Calculated properties

According to DFT (r2SCAN), AuK3S2 [No. 167] (temperature: 30) has a κL,c(30 K) from DFT (r2SCAN) + phonon BTE of 59.02 W/m-K.